rev-vdW-DF2 run on Al(C2H5)3 on Al/Rh-terminated RhAl(110) with 9.9 preadsorbed F atoms/nm², in-plane cell area 1.01 nm² (remark: the surface itself rearranges; the layer rearranges into a lower form than its reference; it may split as it lands; the layer has a lower arrangement that the search missed; the search may have missed a lower arrangement of the layer; may include a further rebuilding of the surface) finished: nearest surface Rh distance from adsorbate C = 2.25 Å, longest intra-adsorbate Al-C bond length = 2.48 Å, maximum C–C bond distance in the adsorbate = 1.53 Å, r(C–H) within the adsorbate = 1.16 Å
rev-vdW-DF2 run on chd adsorbed on Rh(111) precovered with 2.5 Me-amd per nm², 1.57 nm² cell, Me-amd: N,N'-dimethylacetamidinate, chd: 1,3-cyclohexadiene finished: nearest surface Rh distance from adsorbate C = 2.12 Å, maximum C–C bond distance in the adsorbate = 1.53 Å